1. monoclinic ZrO2 [P21/c], Cl on O's site, charge +2, spin 1/2, on the O site with 3 Zr at a mean 2.09 Å, about C1 symmetry, nucleus: Zr with 7 O at 2.05 to 2.31 Å, 2.15 Å from the atom with the most spin: r²SCAN on HSE06 geometries (remark: this charge is never the stable one; the isotropic part lacks core polarization; in a test radical the isotropic part was over 25% off the all-electron value) ⁹¹Zr anisotropic hyperfine coupling constant b (A∥ = a + 2b) 0.48 MHz